DFT results

When Nb2Fe3Ir (R-3m) is calculated with DFT-r2SCAN, the shear modulus μ is 81.7 GPa, the modulus of elasticity is 215 GPa, the Poisson coefficient is 0.32, the crystallographic density Dx is 10.5 g/cm3, the hydrostatic bulk modulus is 195 GPa and the universal anisotropy index (5G_V/GR + KV/KR − 6) is 0.19.
When TaRuZn (Cmcm) is calculated with DFT-r2SCAN, the tantalum 5d occupation number per atom is 4.0, the occupied Ta 5d band center relative to the Fermi level is -2.59 eV, the ruthenium 4d occupation number per atom is 7.5, the occupied Ru 4d band center relative to the Fermi level is -2.77 eV, the zinc 3d occupation number per atom is 9.9 and the occupied Zn 3d band center relative to the Fermi level is -7.59 eV.
When ordered NaAlTe1.5S0.5 (C2) is calculated with r²SCAN+rVV10, the electron DOS effective mass is 0.30 m₀, the NC (300 K) is 4.1e+18 cm^-3, the CB1–CB2 separation is 0.26 eV, the hole effective mass mh* is 1.2 m₀, the valence-band density-of-states effective mass is 1.6 m₀ and the hole effective density of states (Nv) at 300 K is 4.8e+19 cm^-3.
When LiCa2IO6 (R-3) is calculated with DFT-r2SCAN, the calculated E_gap is 3.86 eV.
When Hf2ZnN (R-3m) is calculated with DFT-r2SCAN, the Bader partial charge averaged over Hf sites is 1.57 e, the Bader partial charge averaged over Zn sites is -1.15 e and the Bader partial charge averaged over N sites is -2.00 e.
When Zr2AgZn2 (P4/mbm) is calculated with DFT-r2SCAN, the resistivity–mean free path product along the worst axis is 29.8 ×10⁻¹⁶ Ω m².
We ran DFT-r2SCAN on La2CuZn3Al4 (P-4m2) and found that its Cu–Al nearest-neighbor distance is 2.51 Å, its Zn–Al nearest-neighbor distance is 2.51 Å and its La–Zn nearest-neighbor distance is 3.29 Å.
When MnAl5 (P-62m) is calculated with DFT-r2SCAN, the incompressibility is 78 GPa.
We ran r²SCAN+rVV10 on Tl2SnBr6 (I4/m) and found that its electron DOS effective mass is 0.48 m₀, its NC (300 K) is 8.4e+18 cm^-3, its CB1–CB2 separation is 3.71 eV, its hole effective mass mh* is 1.3 m₀, its valence-band density-of-states effective mass is 2.0 m₀ and its hole effective density of states (Nv) at 300 K is 7e+19 cm^-3.
When the 119Sn Mössbauer spectrum of BaSn2Bi (Cmcm) is calculated with r²SCAN+rVV10, the Sn isomer shift δ (vs. CaSnO3 or SnO2) is 2.66 mm/s, the nuclear quadrupole splitting of Sn is 1.24 mm/s, the zz component of the Sn electric-field-gradient tensor in its principal axis system is -14.2 ×10²¹ V/m² and the tin electric field gradient (EFG) asymmetry parameter is 0.55.
We ran DFT-r2SCAN on CoNi5Zn4 (P4/mmm) and found that its reflectance at 450 nm is 52 %, its reflectance at 550 nm is 61 %, its reflectance at 633 nm is 65 % and its reflectance at 650 nm is 66 %.
We ran DFT-r2SCAN on Sm4N2S3 (C2/m) and found that its electron effective mass m* is 1.10 m₀.